Mg6SSe5 [C2/m]
functional: r²SCAN
calculated band-gap energy: 2.58 eV